DFT results

1. trigonal CaZn₂Bi₂(101̄1) surface (space group P3̄m1), slab thickness = 10.4 Å: r²SCAN ionization energy 4.02 eV
2. Y3Cu2Ag (space group P4/mmm): r²SCAN cell parameter a 3.515 Å, cell length c 10.58 Å, mass per unit volume 6.375 g/cm³, mean nearest-neighbor separation 3.025 Å, average distance d_avg from Ag to the 8 nearest atoms 3.121 Å
3. monoclinic Cd₅B₃O₉F (space group Cm), neutral Cd vacancy (V(Cd)) (next to 2 F and 4 O), 36-atom supercell, elemental reference states: r²SCAN defect formation enthalpy ΔHf 5.52 eV
4. tetragonal LaPt₂AlSi (space group P4/nmm), neutral Al on the Pt site (Al(Pt)) (5-fold site), 40 atoms/cell: WC density of states within about 0.4 eV of the Fermi energy 0.616 states/eV per atom
5. tetragonal ordered ZnSe₀.₂Te₀.₈(100) surface (space group I4̄m2), slab thickness = 4.2 Å: r²SCAN ionization energy 5.59 eV
6. NpSb2 (space group Cmce), (110) surface, 4.3 Å film: r²SCAN electron work function 4.12 eV
7. trigonal ordered Sn₀.₀₆₂₅Si₀.₄₃₇₅Ge₀.₅ (space group P3m1), neutral Sn on the Si site (Sn(Si)) (site 1 of 3), 32-atom supercell, elemental reference states: mBEEF (remark: doubtful: it includes the strain energy of another functional's geometry) defect formation enthalpy ΔHf 0.28 eV
8. monoclinic Co₂Pt₂Ni₃ (space group C2/m): r²SCAN density of states within about 0.4 eV of the Fermi energy 0.894 states/eV per atom, degree of spin polarisation around EF -68.84 %, maximum local spin moment 2.081 μB
9. Cr3Si-type V₃Pt, Sb atom occupying a Pt lattice site (Sb(Pt)), site fraction 1/8: r²SCAN density of states within about 0.4 eV of the Fermi energy 1.040 states/eV per atom
10. triclinic CaMg₂Cu₂ (space group P1̄): AM05 density of states within about 0.4 eV of the Fermi energy 0.478 states/eV per atom
11. monoclinic TiAl₆(100) surface (space group C2/m), slab thickness = 4.7 Å: TM (remark: doubtful) density of states within about 0.2 eV of the Fermi energy 0.613 states/eV per atom
12. triclinic Zr₄N₃ (space group P1̄): r²SCAN cell parameter a 3.262 Å, length of lattice vector b 5.613 Å, cell length c 5.635 Å
13. hexagonal ordered Ba₀.₅Ca₀.₅As(112̄0) surface (space group P6̄m2), slab thickness = 11.8 Å: HSE06 ionization energy 2.99 eV
14. rhombohedral ordered CaSn₀.₇₅Ge₀.₂₅N₂ (space group R3̄m), Bi atom occupying a Sn lattice site (Bi(Sn)), site fraction 1/6: PBEsol substitution energy 2.63 eV
15. monoclinic La₄IrSe₂S (space group P2/m), neutral Ir vacancy (V(Ir)), 32 atoms/cell: TM density of states within about 0.4 eV of the Fermi energy 0.697 states/eV per atom
16. trigonal Cd₃Hg₃S₅Te (space group P3m1), neutral Cd vacancy (V(Cd)) (site 2 of 3), 36 atoms/cell: r²SCAN average outward breathing displacement of the defect's nearest neighbours -0.090 Å, maximum change in position of a host atom 0.276 Å
17. monoclinic PdNb₂S₆ (space group C2/m), Mo atom occupying a Nb lattice site (Mo(Nb)), site fraction 1/6: r²SCAN density of states within about 0.4 eV of the Fermi energy 0.186 states/eV per atom
18. monoclinic silver antimonate (AgSbO₃) (space group C2/m): HSE06 calculated maximum bandgap in the neighbourhood of the Fermi energy 1.741 eV, calculated energy of the lowest unoccupied state relative to the highest occupied state 1.741 eV [expt.: AgSbO3 (phase not stated): band gap 2.58 eV]
19. trigonal Ba₃Hf₂ZrO₉ (space group P3̄m1), Cl atom occupying an O lattice site (Cl(O)) (next to 1 Hf and 1 Zr), site fraction 1/18: r2SCAN+D3(BJ)-ATM substitution energy 4.49 eV
20. monoclinic ordered ScSbSe₁.₅Te₁.₅ (space group Cm), 2D sheet, layer count 1: HSEsol+SOC calculated minimum direct energy gap 0.807 eV
21. monoclinic Na₂ThAg₂Se₄ (space group C2/m): HISS calculated minimum direct energy gap 2.346 eV
22. rhombohedral ordered Cs₀.₂Rb₀.₈I(112̄0) surface (space group R3̄m), slab thickness = 7.8 Å: SG4 ionization energy 4.94 eV
23. tetragonal MgPt₅Ag₂ (space group I4/mmm): PBEsol (remark: without LO-TO splitting) top zone-centre optical mode 298 cm^-1
24. rhombohedral Rb₂InBiCl₆ (space group R3): PET-MAD-S 1.6 (machine-learned potential) volume 35.0 Å3/atom
25. monoclinic BaMg₂Sb₂ (space group C2/c), Se atom occupying a Sb lattice site (Se(Sb)), site fraction 1/16: HSE06 (remark: doubtful: it includes the strain energy of another functional's geometry) substitution energy -0.39 eV
26. rhombohedral ordered AlP₀.₄As₀.₂Sb₀.₄ (space group R3m): PBEsol second-order elastic constant C33 134.1 GPa, second-order elastic constant C44 30.43 GPa, isotropic Poisson ratio (VRH) 0.274, empirically estimated Vickers hardness 5.381 GPa, polycrystalline longitudinal elastic wave velocity vl 5.702 km/s, vt (polycrystal) 3.180 km/s
27. SnSSe, As atom occupying a S lattice site (As(S)) in a sheet, site fraction 1/12: HSE12 conduction band minimum below the vacuum level 5.49 eV
28. RbK2TlCl4 (space group P2/m), Br substituting for Cl (next to 3 K, 1 Rb and 2 Tl), 1 in 16: MACE-MPA-0 (machine-learned potential) substitution energy 0.31 eV
29. trigonal Ca₂PdAu₃In₂ (space group P3m1), neutral Ca vacancy (V(Ca)) (14-fold site), 32-atom supercell, elemental reference states: r²SCAN defect formation enthalpy ΔHf 3.10 eV
30. Y2OS2 (space group P21/c), I substituting for S (5-fold site), 1 in 16: HSE06 calculated maximum bandgap in the neighbourhood of the Fermi energy 2.934 eV, calculated energy of the lowest unoccupied state relative to the highest occupied state 0.542 eV, net spin magnetic moment per cell 1 μB, maximum local spin moment 0.090 μB
31. tetragonal Ba₄CuAgAu₂O₈ (space group I4/mmm): MACE-MPA-0 (machine-learned potential) ΔEf -1.59 eV atom⁻¹
32. triclinic ordered Mo₀.₅W₀.₅PO₄F (space group P1̄): PBEsol (remark: doubtful: the cells may be in different spin or electronic states, so their differences needn't come from the stated change) cell parameter a 5.256 Å, length of lattice vector b 5.374 Å, cell length c 7.531 Å